triclinic CaCu(CO₃)₂ (P1̄) by r²SCAN shifted to the HSE06 gap → index of refraction at 589 nm for light polarized 40° from the c-axis 1.57, index of refraction at 589 nm for light polarized 51° from the c-axis 1.77, refractive index at 589 nm for light polarized at 28° to a 1.84
trigonal Mg₂Al₂Se₄S (P3̄m1) by r²SCAN+rVV10 shifted to the HSE06 gap → n_o(589 nm) 2.41, n_c(589 nm) 2.50